## monoclinic Mo₃Nb₂(100) (C2/m, no. 12), film 19.6 angstroms in thickness
PBE results
density of states within about 0.2 eV of the Fermi level: 0.652 states/eV per atom

## rhombohedral TaS₂ (R3̄m, no. 166), 2D slab, thickness of 3 layers
LDA+SOC results
density of states within about 0.2 eV of the Fermi level: 0.511 states/eV per atom

## 4H(b)-TaSe₂, 2D slab, thickness of 3 layers
PBE+D3(BJ) results
density of states within about 0.2 eV of the Fermi level: 0.584 states/eV per atom

## monoclinic NiPtGe₂(010) (P2₁/m, no. 11), film 7.2 angstroms in thickness
PBE results
density of states within about 0.2 eV of the Fermi level: 0.501 states/eV per atom